Calculated properties

Ni2Cu3Au4 in C2/m
functional: r²SCAN
real permittivity ε′ at 633 nm: -11
imaginary permittivity ε″ at 633 nm: 19

CuAgZn6 in Pmm2
functional: r²SCAN
real permittivity ε′ at 633 nm: 1.7
imaginary permittivity ε″ at 633 nm: 25